When the reaction H2O(g) → OH* + H* (dissociative adsorption) at two neighbouring rebonded atoms at a step's foot (bare Si and bare Si) on clean Si(001)-(2×1) surface with rebonded SB step edges (lateral cell area of 4.73 nm²) is calculated with RPBE//r2SCAN+rVV10 (remark: r2SCAN+rVV10 missed its lab check on barriers; the steps were kept buckled, though a level form with spins is lower in some methods), the activation barrier (from the adsorbed state) is 0.16 eV and the transition-state energy (relative to the separated reactants) is -0.31 eV.
When the reaction H* + H* → H2(g) (recombinative desorption) at neighbouring atoms of two dimers in one row (Ge-H and Si-H) on otherwise unpassivated Ge(001)-(2×1) (lateral cell area of 2.56 nm²) is calculated with HSE06-D3(BJ)//r2SCAN+rVV10 (remark: r2SCAN+rVV10 missed its lab check on barriers), the activation barrier is 1.81 eV and the reverse barrier (from the adsorbed products) is 0.48 eV.
We ran HSE06-D3(BJ)//r2SCAN+rVV10 on the reaction C2H5S2* → C2H4S + S* + H* at a full inhibitor layer of 1,2-ethanedithiol (bound by ethanedithiol + NH2* → C2H5S2* + NH3; 3.4 per nm²) on amorphous Si3N4 with 4.3 NH2 and 4.3 NH per 100 Å² of surface (slab cell with a surface area of 1.16 nm²) (remark: r2SCAN+rVV10 missed its lab check on layers' densities and losses; its edge-sharing tetrahedra may be unusually reactive; one patch of a glass that a learned potential made; other bonds change too; the reference surface relaxed to a lower form; the slab has a lower form) and found that its activation barrier is 2.28 eV, its reaction energy (to the adsorbed products) is 1.02 eV, its reaction energy (to the separated products) is 1.68 eV and its desorption energy of the gaseous product is 0.66 eV.
We ran HSE06-D3(BJ)//r2SCAN+rVV10 on the reaction O-H* + O-Hf(NEt2)3* → (O)2Hf(NEt2)2* + HNEt2 (later ligand exchange; following O-H* + Hf(NEt2)4 → O-Hf(NEt2)3* + HNEt2; the grafted Hf is bonded to one O of the surface) on amorphous SiO2 with a surface OH concentration of 4.1 per nm² (lateral cell area of 1.45 nm²) (remark: r2SCAN+rVV10 missed its lab check on barriers; may be largely strain; one patch of a glass that a learned potential made) and found that its activation barrier is 0.21 eV, its reverse barrier (from the adsorbed products) is 0.78 eV and its overall barrier (largest rise from any state to a later one, desorption included) is 0.55 eV.
When the reaction O-H* + Hf(MeCp)2Me2 → O-Hf(MeCp)Me2* + MeCpH (Hf(MeCp)2Me2 = dimethylbis(methylcyclopentadienyl)hafnium) on OH-terminated amorphous Ta2O5 (4.7 OH nm⁻²) (slab cell with a surface area of 1.27 nm²) is calculated with optB88-vdW//r2SCAN+rVV10 (remark: r2SCAN+rVV10 missed its lab check on barriers; one patch of a glass that a learned potential made; the slab has a lower form), the activation barrier (from the adsorbed state) is 1.30 eV and the transition-state energy (relative to the separated reactants) is -0.28 eV.
We ran RPBE//r2SCAN+rVV10 on the reaction OMe* → H2C=O* + H* (ligand's decomposition on a metal; following MeOH → OMe* + H) on Mo(110) surface, no adsorbates or surface termination groups (lateral cell area of 1.12 nm²) and found that its activation barrier is 0.98 eV and its reverse barrier is 0.66 eV.
When the reaction Hf(NO3)4 → Hf(NO3)3* + NO3* on OH-terminated amorphous HfO2 (6.7 OH nm⁻²) (slab cell with a surface area of 1.19 nm²) is calculated with ωB97M-V//r2SCAN+rVV10 (remark: r2SCAN+rVV10 missed its lab check on barriers; a higher saddle may lie on the way; a lower, reacted state exists; one patch of a glass that a learned potential made), the activation barrier (from the adsorbed state) is 0.19 eV.
When the reaction O-H* + Zr(NMe2)4 → O-Zr(NMe2)3* + HNMe2 (Zr(NMe2)4 = tetrakis(dimethylamido)zirconium) on hydroxylated m-ZrO2(-111), bridging OH coverage 4.5 nm⁻² (slab cell with a surface area of 1.33 nm²) is calculated with rev-vdW-DF2//r2SCAN+rVV10 (remark: r2SCAN+rVV10 missed its lab check on barriers; a lower path may exist; includes a rearrangement of the surface), the activation barrier (from the adsorbed state) is 0.44 eV.
When the reaction Mg (adatom) + In (top layer) → Mg (top layer) + In (adatom) (an adatom's exchange into the top layer) on unpassivated clean InP(110) surface (lateral cell area of 1.47 nm²) is calculated with RPBE//r2SCAN+rVV10 (remark: not checked against measurements; its electronic state is in doubt), the activation barrier is 0.73 eV, the reverse barrier is 1.43 eV and the overall barrier (largest rise from any state to a later one) is 0.80 eV.
We ran r2SCAN+rVV10 on the reaction Ru(EtCp)(dmpd) → Ru(EtCp)* + dmpd* (Ru(EtCp)(dmpd) = (2,4-dimethylpentadienyl)(ethylcyclopentadienyl)ruthenium) at a full inhibitor layer of trimethoxy(propyl)silane (bound by Si(nPr)(OMe)3 → SiC5H13O2* + CH3O*; 1.7 per nm²) on TiN (100), bare (slab cell with a surface area of 1.78 nm²) (remark: not checked against measurements; a structure isn't fully relaxed; from a constrained structure, not a true saddle; its electronic state is in doubt) and found that its activation barrier (from the adsorbed state) is 5.18 eV.
We ran HSE06-D3(BJ)//r2SCAN+rVV10 on the reaction I* + H* → HI(g) (recombinative desorption) at facing atoms of two dimer rows (Ge-I and Ge-H) on otherwise unpassivated Ge(001)-(2×1) (lateral cell area of 2.56 nm²) (remark: r2SCAN+rVV10 missed its lab check on barriers; no saddle was found) and found that its activation barrier is 2.00 eV.
We ran optB88-vdW//r2SCAN+rVV10 on the reaction RuO4 → RuO3(H)* + O(H)* (in which its Ru-O bond parts, with what it took from the surface in brackets) on H-passivated 4H-SiC(0001) with one H atom per top-layer Si (slab cell with a surface area of 0.98 nm²) (remark: r2SCAN+rVV10 missed its lab check on barriers; on the hexagonally stacked one of this polytype's two terraces) and found that its activation barrier (from the adsorbed state) is 0.49 eV, its transition-state energy (relative to the separated reactants) is 0.16 eV and its largest barrier from a minimum on the path itself is 1.78 eV.